First-principles data

Crystal	Case	Theory	Remark	Result
wurtzite GaN with 33.3% Gd on the cation sublattice	(0001) film, -3% epitaxial strain, one Ga₃₂Gd₁₆N₄₈ SQS supercell, single-domain state	DFT (PBEsol)	not checked against measurements	elastic stiffness constant C11 215 GPa; elastic stiffness constant C12 119 GPa; elastic stiffness constant C13 117 GPa; elastic stiffness constant C33 257 GPa; elastic stiffness constant C44 35 GPa
wz-AlN:Li,Ti with 8.33% Li and 16.7% Ti as percentages of all cation sites	cell and ions relaxed to zero stress, one Al₃₆Ti₈Li₄N₄₈ SQS cell, single ferroelectric domain	HSE06 hybrid DFT	not checked against measurements	elastic stiffness constant C11 335 GPa; elastic stiffness constant C12 134 GPa; elastic stiffness constant C13 116 GPa; elastic stiffness constant C33 259 GPa; elastic stiffness constant C44 105 GPa
wz-AlN:Ca,Hf with 16.7% Ca and 16.7% Hf as percentages of all cation sites	(0001) film, +1% epitaxial strain, one Al₃₂Ca₈Hf₈N₄₈ SQS supercell, single-domain state	r2SCAN meta-GGA	not checked against measurements	elastic stiffness constant C11 264 GPa; elastic stiffness constant C12 122 GPa; elastic stiffness constant C13 110 GPa; elastic stiffness constant C33 206 GPa; elastic stiffness constant C44 89 GPa
polar orthorhombic ZrO₂ (space group 29) with cation-site Gd at 12.5% and compensating O vacancies on 3.12% of the O sublattice	mechanically free, single Zr₂₈Gd₄O₆₂ SQS, monodomain, long axis as 1, polarization as 3, sign of P taken from the fluorite reference	r2SCAN+rVV10	not checked against measurements; a more distorted form of the stress-free polar phase is lower	elastic stiffness constant C11 333 GPa; elastic stiffness constant C22 360 GPa; elastic stiffness constant C33 373 GPa; elastic stiffness constant C23 134 GPa; elastic stiffness constant C13 121 GPa; elastic stiffness constant C12 143 GPa